Relaxed structures from a DFT study of Zn on Mg's site in MgO (Fm-3m)

They can include metastable forms and reference structures, such as a clean host or a free molecule. Learned potentials proposed many of the starting structures, and made any amorphous part.

A periodic cell (Mg79O80Zn, charge +1, net moment 1 μB), relaxed in HSE06:
160
Lattice="4.2038 8.4076 -8.4076 8.4076 8.4076 4.2038 8.4076 -8.4076 4.2038" pbc="T T T"
Mg 4.204 6.271 -6.313
O 6.298 6.309 -6.313
Mg 6.32 8.408 -6.293
O 8.419 2.091 -4.203
Mg 10.516 2.135 -4.204
O 2.102 4.204 -4.204
Mg 4.203 4.199 -4.203
O 6.306 4.202 -4.204
Mg 8.406 4.209 -4.205
O 10.507 4.215 -4.204
O 4.205 6.318 -4.215
Mg 6.305 6.302 -4.206
O 8.402 6.31 -4.209
Mg 10.507 6.312 -4.206
O 6.29 8.408 -4.215
Mg 8.408 8.408 -4.207
O 10.505 8.408 -4.209
O 8.402 10.505 -4.209
Mg 10.507 10.503 -4.206
O 10.507 12.6 -4.204
O 12.612 0 -2.163
Mg 6.306 0 -2.102
O 8.418 0 -2.117
Mg 10.495 0 -2.089
O 2.094 2.098 -2.095
Mg 4.202 2.106 -2.101
O 6.306 2.1 -2.102
Mg 8.409 2.106 -2.103
O 10.517 2.098 -2.109
Mg 12.612 2.136 -2.109
O 14.706 2.098 -2.11
O 4.203 4.206 -2.102
Mg 6.306 4.204 -2.102
O 8.408 4.206 -2.102
Mg 10.508 4.213 -2.1
O 12.611 4.215 -2.099
Mg 14.715 4.213 -2.1
O 6.306 6.308 -2.102
Mg 8.406 6.303 -2.108
O 10.504 6.311 -2.1
Mg 12.609 6.312 -2.099
O 14.715 6.311 -2.097
Mg 16.816 6.303 -2.1
Mg 6.306 8.408 -2.102
O 8.403 8.408 -2.111
Mg 10.51 8.408 -2.108
O 12.606 8.408 -2.098
Mg 14.707 8.408 -2.102
O 16.826 8.408 -2.086
Mg 8.406 10.512 -2.108
O 10.504 10.504 -2.1
Mg 12.609 10.503 -2.099
O 14.715 10.504 -2.097
Mg 16.816 10.512 -2.1
Mg 10.508 12.602 -2.1
O 12.611 12.6 -2.099
Mg 14.715 12.602 -2.1
Mg 6.312 -2.104 -0.002
O 8.413 -2.097 -0.006
Mg 10.511 -2.104 -0.002
Zn 0 0 0
O 2.044 0 0
Mg 4.249 0 -0.001
O 6.314 0 -0.005
Mg 8.41 0 0
O 10.527 0 -0.011
Mg 12.611 0 0.047
Mg 2.096 2.135 0
O 4.192 2.091 -0.001
Mg 6.312 2.104 -0.002
O 8.413 2.097 -0.006
Mg 10.511 2.104 -0.001
O 12.613 2.09 -0.012
Mg 14.712 2.106 -0.002
Mg 4.205 4.209 0.001
O 6.306 4.202 0
Mg 8.408 4.199 -0.001
O 10.509 4.204 0
Mg 12.611 4.209 0.001
O 14.713 4.205 0
Mg 16.814 4.199 -0.001
Mg 6.307 6.302 0.002
O 8.406 6.318 0.012
Mg 10.508 6.303 0.001
O 12.606 6.31 0.006
Mg 14.707 6.303 0.002
O 16.826 6.317 0.001
Mg 18.923 6.272 0
Mg 8.407 8.408 -0.047
O 10.492 8.408 0.011
Mg 12.609 8.408 0
O 14.705 8.408 0.005
Mg 16.77 8.408 0.001
O 18.975 8.408 0
Mg 10.508 10.512 0.001
O 12.606 10.505 0.006
Mg 14.707 10.512 0.002
O 4.204 -4.204 2.102
Mg 6.304 -4.194 2.1
O 8.408 -4.193 2.099
Mg 10.511 -4.194 2.1
Mg 4.203 -2.105 2.1
O 6.304 -2.097 2.097
Mg 8.41 -2.096 2.099
O 10.515 -2.097 2.1
Mg 12.613 -2.104 2.108
O 4.193 0 2.086
Mg 6.312 0 2.102
O 8.413 0 2.097
Mg 10.509 0 2.108
O 12.616 0 2.111
Mg 4.203 2.105 2.1
O 6.304 2.097 2.097
Mg 8.41 2.096 2.099
O 10.515 2.097 2.1
Mg 12.613 2.104 2.108
O 14.713 2.099 2.102
O 4.204 4.204 2.102
Mg 6.304 4.194 2.1
O 8.408 4.193 2.099
Mg 10.511 4.194 2.1
O 12.611 4.202 2.102
Mg 14.713 4.204 2.102
O 16.816 4.202 2.102
O 6.313 6.309 2.11
Mg 8.407 6.271 2.109
O 10.502 6.309 2.109
Mg 12.61 6.302 2.103
O 14.713 6.308 2.102
Mg 16.817 6.302 2.101
O 18.925 6.309 2.095
Mg 10.524 8.408 2.089
O 12.601 8.408 2.116
O 8.407 8.408 2.163
O 8.408 -6.266 4.204
Mg 8.408 -4.174 4.204
O 10.512 -4.193 4.204
O 8.408 -2.094 4.204
Mg 10.512 -2.096 4.206
O 12.617 -2.097 4.209
Mg 8.408 0 4.204
O 10.514 0 4.209
Mg 12.611 0 4.207
O 14.729 0 4.215
O 8.408 2.094 4.204
Mg 10.512 2.096 4.206
O 12.617 2.097 4.209
Mg 14.714 2.106 4.206
O 16.814 2.09 4.215
Mg 8.408 4.174 4.204
O 10.512 4.193 4.204
Mg 12.613 4.199 4.205
O 14.713 4.205 4.204
Mg 16.816 4.209 4.203
O 8.408 6.266 4.204
Mg 10.503 6.272 4.204
O 12.6 6.317 4.203
Mg 14.699 0 6.293
O 14.721 2.098 6.313
Mg 16.815 2.136 6.313

A periodic cell (Mg79O80Zn), relaxed in HSE06:
160
Lattice="4.2038 8.4076 -8.4076 8.4076 8.4076 4.2038 8.4076 -8.4076 4.2038" pbc="T T T"
Mg 4.204 6.306 -6.307
O 6.304 6.307 -6.308
Mg 6.305 8.408 -6.307
O 8.406 2.103 -4.205
Mg 10.51 2.101 -4.205
O 2.102 4.204 -4.205
Mg 4.204 4.204 -4.204
O 6.305 4.204 -4.205
Mg 8.408 4.204 -4.205
O 10.509 4.206 -4.205
O 4.204 6.305 -4.203
Mg 6.305 6.306 -4.205
O 8.407 6.306 -4.205
Mg 10.509 6.307 -4.205
O 6.307 8.408 -4.203
Mg 8.408 8.408 -4.205
O 10.51 8.408 -4.204
O 8.407 10.509 -4.205
Mg 10.509 10.509 -4.205
O 10.509 12.609 -4.205
Mg 6.306 0 -2.103
O 8.406 0 -2.102
Mg 10.51 0 -2.104
O 12.612 0 -2.078
O 2.101 2.101 -2.101
Mg 4.204 2.102 -2.102
O 6.306 2.102 -2.103
Mg 8.408 2.102 -2.104
O 10.511 2.101 -2.104
Mg 12.612 2.101 -2.103
O 14.712 2.101 -2.104
O 4.204 4.203 -2.102
Mg 6.306 4.204 -2.103
O 8.408 4.203 -2.103
Mg 10.51 4.204 -2.103
O 12.611 4.206 -2.102
Mg 14.713 4.204 -2.103
O 6.306 6.305 -2.103
Mg 8.408 6.304 -2.104
O 10.51 6.306 -2.103
Mg 12.612 6.306 -2.102
O 14.713 6.306 -2.103
Mg 6.306 8.408 -2.103
O 8.408 8.408 -2.104
Mg 10.511 8.408 -2.104
O 12.612 8.408 -2.103
Mg 14.713 8.408 -2.104
Mg 8.408 10.511 -2.104
O 10.51 10.509 -2.103
Mg 12.611 10.509 -2.102
O 14.713 10.509 -2.103
Mg 10.51 12.611 -2.103
O 12.611 12.609 -2.102
Mg 14.713 12.611 -2.103
Mg 6.307 -2.103 -0.001
O 8.409 -2.102 -0.002
Mg 10.51 -2.102 -0.001
Zn 0.001 0 -0.001
O 2.127 0 -0.001
Mg 4.214 0 0
O 6.307 0 -0.001
Mg 8.408 0 -0.001
O 10.509 0 0.001
Mg 12.611 0 0.009
Mg 2.102 2.101 -0.001
O 4.206 2.103 -0.001
Mg 6.307 2.103 -0.001
O 8.409 2.102 -0.002
Mg 10.51 2.102 -0.001
O 12.611 2.103 0.001
Mg 14.713 2.102 -0.001
Mg 4.205 4.204 0
O 6.307 4.204 -0.001
Mg 8.408 4.204 -0.001
O 10.51 4.204 -0.001
Mg 12.611 4.204 -0.001
O 14.713 4.203 -0.001
Mg 16.815 4.204 -0.001
Mg 6.307 6.306 -0.001
O 8.408 6.305 -0.003
Mg 10.509 6.306 -0.001
O 12.611 6.306 0
Mg 14.713 6.304 -0.001
O 16.814 6.305 -0.001
Mg 18.918 6.306 -0.001
Mg 8.408 8.408 -0.011
O 10.511 8.408 -0.002
Mg 12.612 8.408 -0.001
O 14.712 8.408 -0.001
Mg 16.805 8.408 -0.002
O 18.892 8.408 -0.001
Mg 10.509 10.509 -0.001
O 12.611 10.509 0
Mg 14.712 10.511 -0.001
O 4.204 -4.204 2.101
Mg 6.307 -4.204 2.101
O 8.408 -4.201 2.1
Mg 10.509 -4.204 2.102
Mg 4.204 -2.102 2.101
O 6.306 -2.101 2.101
Mg 8.408 -2.101 2.1
O 10.51 -2.101 2.101
Mg 12.612 -2.103 2.102
O 4.206 0 2.102
Mg 6.307 0 2.102
O 8.408 0 2.101
Mg 10.509 0 2.102
O 12.611 0 2.102
Mg 4.204 2.102 2.101
O 6.306 2.102 2.101
Mg 8.408 2.101 2.1
O 10.51 2.102 2.101
Mg 12.612 2.103 2.102
O 14.714 2.102 2.101
O 4.204 4.204 2.101
Mg 6.307 4.204 2.101
O 8.408 4.202 2.1
Mg 10.509 4.204 2.101
O 12.611 4.204 2.102
Mg 14.714 4.204 2.101
O 16.816 4.204 2.101
O 6.308 6.307 2.103
Mg 8.408 6.306 2.101
O 10.508 6.307 2.103
Mg 12.612 6.306 2.102
O 14.714 6.305 2.101
Mg 16.816 6.306 2.1
O 18.919 6.307 2.099
O 8.408 8.408 2.076
Mg 10.51 8.408 2.101
O 12.613 8.408 2.1
O 8.408 -6.28 4.203
Mg 8.408 -4.193 4.203
O 10.511 -4.201 4.203
O 8.408 -2.1 4.203
Mg 10.511 -2.101 4.203
O 12.613 -2.102 4.204
Mg 8.408 0 4.203
O 10.51 0 4.203
Mg 12.612 0 4.203
O 14.713 0 4.201
O 8.408 2.1 4.203
Mg 10.511 2.101 4.203
O 12.613 2.102 4.204
Mg 14.714 2.102 4.203
O 16.816 2.103 4.201
Mg 8.408 4.193 4.203
O 10.511 4.202 4.203
Mg 12.612 4.204 4.203
O 14.714 4.203 4.203
Mg 16.816 4.204 4.203
O 8.408 6.28 4.203
Mg 10.509 6.306 4.203
O 12.614 6.305 4.203
Mg 12.612 -2.102 6.305
O 12.61 0 6.304
Mg 14.714 0 6.305
Mg 12.612 2.102 6.305
O 14.715 2.101 6.306
Mg 16.816 2.101 6.305
